When B_{Si} in alpha-quartz silica (lowest formation energy configuration for each q) is calculated with HSE06 (remark: the supercell may bias an open shell's anisotropy; not checked against measurements), the thermodynamic transition level ε(0/-1) relative to the valence band maximum at a hydrostatic volumetric strain of -1.5% is 1.932 eV, the thermodynamic transition level ε(0/-1) relative to the valence band maximum at a hydrostatic volumetric strain of +1.5% is 1.981 eV, the Fermi level above EV at which the stable charge state changes between 0 and -1, with -2% biaxial strain in the (001) plane is 1.916 eV, the Fermi level above EV at which the stable charge state changes between 0 and -1, with +2% biaxial strain in the (001) plane is 1.986 eV, the (0/-1) charge transition level above the VBM at -1% strain under uniaxial stress along [100], most favorable defect orientation is 1.969 eV and the (0/-1) charge transition level above the VBM at +1% strain under uniaxial stress along [100], most favorable defect orientation is 1.964 eV.

When Hg_{Si} in β-silicon nitride (lowest formation energy configuration for each q) is calculated with HSE06 (remark: the supercell may bias an open shell's anisotropy; not checked against measurements), the thermodynamic transition level ε(0/-1) relative to the valence band maximum at a hydrostatic volumetric strain of -1.5% is 0.872 eV, the thermodynamic transition level ε(0/-1) relative to the valence band maximum at a hydrostatic volumetric strain of +1.5% is 0.899 eV, the Fermi level above EV at which the stable charge state changes between 0 and -1, with -2% biaxial strain in the (001) plane is 0.828 eV, the (0/-1) charge transition level above the VBM at -1% strain under uniaxial stress along [100], most favorable defect orientation is 0.882 eV and the (0/-1) charge transition level above the VBM at +1% strain under uniaxial stress along [100], most favorable defect orientation is 0.906 eV.

When Nb_{Si} in silicon (lowest formation energy configuration for each q) is calculated with HSE06, the thermodynamic transition level ε(0/-1) relative to the valence band maximum at a hydrostatic volumetric strain of -1.5% is 0.633 eV, the thermodynamic transition level ε(0/-1) relative to the valence band maximum at a hydrostatic volumetric strain of +1.5% is 0.638 eV, the Ev-referenced 0/-1 charge-state transition energy at -2% biaxial strain in the (001) plane, most favourable orientation is 0.626 eV, the Ev-referenced 0/-1 charge-state transition energy at +2% biaxial strain in the (001) plane, most favourable orientation is 0.523 eV, the (0/-1) charge transition level above the VBM at -1% strain under uniaxial stress along [110], most favorable defect orientation is 0.584 eV and the (0/-1) charge transition level above the VBM at +1% strain under uniaxial stress along [110], most favorable defect orientation is 0.608 eV.

We ran HSE06 on Ag on Hf's site in monoclinic HfO2 (space group P21/c) (in its lowest form at each charge) (remark: the supercell may bias an open shell's anisotropy; not checked against measurements) and found that its thermodynamic transition level ε(-2/-3) relative to the valence band maximum at a hydrostatic volumetric strain of -1.5% is 3.062 eV, its thermodynamic transition level ε(-2/-3) relative to the valence band maximum at a hydrostatic volumetric strain of +1.5% is 2.850 eV, its Fermi level above EV at which the stable charge state changes between -2 and -3, with -2% biaxial strain in the (001) plane is 3.110 eV, its Fermi level above EV at which the stable charge state changes between -2 and -3, with +2% biaxial strain in the (001) plane is 2.763 eV, its thermodynamic transition level ε(-2/-3) relative to the valence band maximum, uniaxial stress along [100] giving -1% strain is 3.033 eV and its thermodynamic transition level ε(-2/-3) relative to the valence band maximum, uniaxial stress along [100] giving +1% strain is 2.870 eV.

We ran HSE06 on Mn on Mg's site in MgO (space group Fm-3m) (in its lowest form at each charge) (remark: the supercell may bias an open shell's anisotropy; not checked against measurements) and found that its thermodynamic transition level ε(+2/+1) relative to the valence band maximum at a hydrostatic volumetric strain of -1.5% is 1.651 eV, its thermodynamic transition level ε(+2/+1) relative to the valence band maximum at a hydrostatic volumetric strain of +1.5% is 1.645 eV, its Ev-referenced +2/+1 charge-state transition energy at -2% biaxial strain in the (001) plane, most favourable orientation is 1.493 eV, its Ev-referenced +2/+1 charge-state transition energy at +2% biaxial strain in the (001) plane, most favourable orientation is 1.567 eV, its (+2/+1) charge transition level above the VBM at -1% strain under uniaxial stress along [110], most favorable defect orientation is 1.588 eV and its (+2/+1) charge transition level above the VBM at +1% strain under uniaxial stress along [110], most favorable defect orientation is 1.587 eV.

We ran HSE06 on a vacancy of Al next to interstitial H in alpha-Al2O3 (space group R-3c) (in its lowest form at each charge) (remark: the supercell may bias an open shell's anisotropy; not checked against measurements) and found that its thermodynamic transition level ε(-1/-2) relative to the valence band maximum at a hydrostatic volumetric strain of -1.5% is 1.774 eV, its thermodynamic transition level ε(-1/-2) relative to the valence band maximum at a hydrostatic volumetric strain of +1.5% is 1.743 eV, its Fermi level above EV at which the stable charge state changes between -1 and -2, with -2% biaxial strain in the (001) plane is 1.748 eV, its Fermi level above EV at which the stable charge state changes between -1 and -2, with +2% biaxial strain in the (001) plane is 1.568 eV, its (-1/-2) charge transition level above the VBM at -1% strain under uniaxial stress along [100], most favorable defect orientation is 1.742 eV and its (-1/-2) charge transition level above the VBM at +1% strain under uniaxial stress along [100], most favorable defect orientation is 1.714 eV.

We ran HSE06 on C_{Al} in aluminum nitride (lowest formation energy configuration for each q) (remark: a charge isn't stable at this strain; not checked against measurements) and found that its thermodynamic transition level ε(+1/0) relative to the valence band maximum at a hydrostatic volumetric strain of -1.5% is 4.053 eV and its Fermi level above EV at which the stable charge state changes between +1 and 0, with -2% biaxial strain in the (001) plane is 4.469 eV.

We ran HSE06 on Ir_{C} in cubic diamond (carbon) (lowest formation energy configuration for each q) and found that its thermodynamic transition level ε(0/-1) relative to the valence band maximum at a hydrostatic volumetric strain of -1.5% is 4.337 eV, its thermodynamic transition level ε(0/-1) relative to the valence band maximum at a hydrostatic volumetric strain of +1.5% is 4.301 eV, its Ev-referenced 0/-1 charge-state transition energy at -2% biaxial strain in the (001) plane, most favourable orientation is 4.180 eV, its (0/-1) charge transition level above the VBM at -1% strain under uniaxial stress along [110], most favorable defect orientation is 4.258 eV and its (0/-1) charge transition level above the VBM at +1% strain under uniaxial stress along [110], most favorable defect orientation is 4.214 eV.

We ran HSE06 on Cr_{Ga} in gallium nitride (lowest formation energy configuration for each q) (remark: not checked against measurements) and found that its thermodynamic transition level ε(0/-1) relative to the valence band maximum at a hydrostatic volumetric strain of -1.5% is 3.097 eV, its thermodynamic transition level ε(0/-1) relative to the valence band maximum at a hydrostatic volumetric strain of +1.5% is 2.980 eV, its Fermi level above EV at which the stable charge state changes between 0 and -1, with -2% biaxial strain in the (001) plane is 3.074 eV, its Fermi level above EV at which the stable charge state changes between 0 and -1, with +2% biaxial strain in the (001) plane is 2.835 eV, its (0/-1) charge transition level above the VBM at -1% strain under uniaxial stress along [100], most favorable defect orientation is 3.032 eV and its (0/-1) charge transition level above the VBM at +1% strain under uniaxial stress along [100], most favorable defect orientation is 3.020 eV.

We ran HSE06 on Pt on Si's site in 4H-SiC (space group P63mc) (in its lowest form at each charge) (remark: the spin is unsure; not checked against measurements) and found that its thermodynamic transition level ε(+1/0) relative to the valence band maximum at a hydrostatic volumetric strain of -1.5% is 1.212 eV, its thermodynamic transition level ε(+1/0) relative to the valence band maximum at a hydrostatic volumetric strain of +1.5% is 1.180 eV, its Fermi level above EV at which the stable charge state changes between +1 and 0, with -2% biaxial strain in the (001) plane is 1.224 eV, its Fermi level above EV at which the stable charge state changes between +1 and 0, with +2% biaxial strain in the (001) plane is 0.946 eV, its (+1/0) charge transition level above the VBM at -1% strain under uniaxial stress along [100], most favorable defect orientation is 1.113 eV and its (+1/0) charge transition level above the VBM at +1% strain under uniaxial stress along [100], most favorable defect orientation is 1.093 eV.

We ran HSE06 on Mn_{Ga} in gallium arsenide (lowest formation energy configuration for each q) and found that its thermodynamic transition level ε(0/-1) relative to the valence band maximum at a hydrostatic volumetric strain of -1.5% is 0.079 eV, its thermodynamic transition level ε(0/-1) relative to the valence band maximum at a hydrostatic volumetric strain of +1.5% is 0.068 eV, its Ev-referenced 0/-1 charge-state transition energy at -2% biaxial strain in the (001) plane, most favourable orientation is 0.074 eV, its Ev-referenced 0/-1 charge-state transition energy at +2% biaxial strain in the (001) plane, most favourable orientation is 0.022 eV, its (0/-1) charge transition level above the VBM at -1% strain under uniaxial stress along [110], most favorable defect orientation is 0.068 eV and its (0/-1) charge transition level above the VBM at +1% strain under uniaxial stress along [110], most favorable defect orientation is 0.060 eV.

When Cu on Zn's site next to a vacancy of O in wurtzite ZnO (space group P63mc) (in its lowest form at each charge) is calculated with HSE06 (remark: not checked against measurements), the thermodynamic transition level ε(+1/-1) relative to the valence band maximum at a hydrostatic volumetric strain of -1.5% is 1.863 eV, the thermodynamic transition level ε(+1/-1) relative to the valence band maximum at a hydrostatic volumetric strain of +1.5% is 2.161 eV, the Fermi level above EV at which the stable charge state changes between +1 and -1, with +2% biaxial strain in the (001) plane is 2.295 eV, the (+1/-1) charge transition level above the VBM at -1% strain under uniaxial stress along [100], most favorable defect orientation is 1.961 eV and the (+1/-1) charge transition level above the VBM at +1% strain under uniaxial stress along [100], most favorable defect orientation is 2.039 eV.